Compound & System & Theory & Remark & Defect level (+1/0) above E$_{V}$ of 4H-SiC [eV] \\
\hline
B on C's site near the interface of SiO2 on the polar faces of 4H-SiC & 6.4 Å into the 4H-SiC from interface 1, the Si face, (0001), of 4H-SiC against SiO2 & r2SCAN meta-GGA & one site in one model; one charge is only metastable; the same calculation in HSE06 missed its lab check & -0.13 \\